{"compound": "LaRh₂CoB", "space_group": "P2/m, #10", "system": "Fe_Co center, 1 out of 6", "method": "DFT-r2SCAN", "density of states N(E) averaged over approximately EF ± 0.4 eV [states/eV per atom]": 0.404, "spin polarization P close to the Fermi level [%]": -66.23, "net magnetic moment of the simulation cell (spin only) [μB]": 6.26, "maximum site-projected spin moment [μB]": 2.412}
{"compound": "In₅P₄As", "space_group": "C2/m, #12", "system": "neutral v_In center (site 1 of 3), 30-atom supercell", "method": "DFT-HSE06", "density of states N(E) averaged over approximately EF ± 0.4 eV [states/eV per atom]": 0.457}
{"compound": "Hf₂ZrTaS₈", "space_group": "C2/m, #12", "system": "neutral v_S center (next to 2 Hf and 1 Zr), 36-atom supercell", "method": "rVV10", "density of states N(E) averaged over approximately EF ± 0.4 eV [states/eV per atom]": 0.401}
{"compound": "ZnGa4Al5", "space_group": "P-1", "system": "Ge substituting for Ga (site 2 of 2), 1 in 20", "method": "DFT-HSE06", "density of states N(E) averaged over approximately EF ± 0.4 eV [states/eV per atom]": 0.323}
{"compound": "Ru2Al3", "space_group": "I4/mmm", "method": "DFT (LDA)", "density of states N(E) averaged over approximately EF ± 0.4 eV [states/eV per atom]": 0.330}
{"compound": "Ti4N3", "space_group": "I4/mmm", "system": "neutral N vacancy (site 1 of 2), 35-atom cell", "method": "N12", "density of states N(E) averaged over approximately EF ± 0.4 eV [states/eV per atom]": 0.639}
{"compound": "HfV2SnS8", "space_group": "Pm", "method": "DFT (LDA)", "density of states N(E) averaged over approximately EF ± 0.4 eV [states/eV per atom]": 0.543, "spin polarization P close to the Fermi level [%]": 30.56, "maximum site-projected spin moment [μB]": 0.778}
{"compound": "HfZr3P4", "space_group": "Pm-3m", "system": "Sb substituting for P (next to 2 Hf and 4 Zr), 1 in 16", "method": "DFT-PBEsol", "density of states N(E) averaged over approximately EF ± 0.4 eV [states/eV per atom]": 0.443}
{"compound": "CaPtP", "space_group": "P3̄m1, #164", "system": "neutral v_P center, 54-atom supercell", "method": "TM", "density of states N(E) averaged over approximately EF ± 0.4 eV [states/eV per atom]": 0.515}
{"compound": "ScZrRh₆", "space_group": "P4/mmm, #123", "method": "N12", "density of states N(E) averaged over approximately EF ± 0.4 eV [states/eV per atom]": 0.964}
{"compound": "ZrCoZn", "space_group": "P31m, #157", "method": "BEEF-vdW", "density of states N(E) averaged over approximately EF ± 0.4 eV [states/eV per atom]": 0.862}
{"compound": "Ni₁₂P₅", "space_group": "P1̄, #2", "system": "neutral Pᵢ center, 34-atom supercell", "method": "mBEEF", "density of states N(E) averaged over approximately EF ± 0.4 eV [states/eV per atom]": 0.517}